According to r2SCAN+U, B₂Fe₃O₆ (space group Pnnm, #58) has a formation energy of -2.0 eV atom⁻¹.